At the r2SCAN+rVV10 level, the band of the antisymmetric deformation of CH3 bonded to Si (6 modes per cell) at the reacting site after the step N-H* + SiMe3(NMe2) → N-SiMe3* + HNMe2 on α-cristobalite SiO2(101) with 4.9 NH2 per nm² (1.6 nm² cell) (remark: not checked against measurements; one of several forms of this termination; the product may have lower forms) shows an I$_{IR}$ per cell (E ⊥ surface) of 3.9 km/mol.